DFT results

FePd9Ag2 (P4/mmm, no. 123), neutral iron antisite on the silver site (Fe(Ag)), 24 atoms per supercell
functional: r²SCAN
mean outward displacement of first-shell atoms from the defect site: -0.042 Å
largest displacement of a host atom: 0.068 Å

Ga2AlAs3 (R3, no. 146), neutral arsenic-site vacancy (V(As)) (site 3 of 4), 48 atoms per supercell
functional: r²SCAN
mean outward displacement of first-shell atoms from the defect site: -0.166 Å
largest displacement of a host atom: 0.451 Å

MgSc2Al9 (P4/mmm, no. 123), neutral aluminum antisite on the scandium site (Al(Sc)), 48 atoms per supercell
functional: r²SCAN
mean outward displacement of first-shell atoms from the defect site: -0.050 Å
largest displacement of a host atom: 0.067 Å

Mn2FeC6N6 (P-31m, no. 162), neutral nitrogen antisite on the carbon site (N(C)), 30 atoms per supercell
functional: PBEsol
mean outward displacement of first-shell atoms from the defect site: -0.086 Å
largest displacement of a host atom: 0.394 Å

HfZr2TiN4 (I-4m2, no. 119), neutral nitrogen-site vacancy (V(N)) (next to 2 Hf, 1 Ti and 3 Zr), 32 atoms per supercell
functional: r²SCAN
mean outward displacement of first-shell atoms from the defect site: 0.019 Å
largest displacement of a host atom: 0.072 Å

K2TiS3 (C2/c, no. 15), neutral titanium-site vacancy (V(Ti)), 24 atoms per supercell
functional: r²SCAN
mean outward displacement of first-shell atoms from the defect site: -0.312 Å
largest displacement of a host atom: 1.040 Å

Ta5W5Mo2 (C2/m, no. 12), neutral tantalum-site vacancy (V(Ta)) (next to 2 Mo, 6 Ta and 6 W), 36 atoms per supercell
functional: r²SCAN
remark: doubtful: the result may have an error that comes from the set-up or the analysis
mean outward displacement of first-shell atoms from the defect site: -0.035 Å

Cd2Zn5Te7 (R3m), neutral Zn vacancy (site 5 of 5), 42-atom cell
functional: r²SCAN
mean outward displacement of first-shell atoms from the defect site: -0.101 Å
largest displacement of a host atom: 0.138 Å